DFT results

rhombohedral Zn7Se6Te in R3m by HSE06 → heat of formation -0.82 eV per atom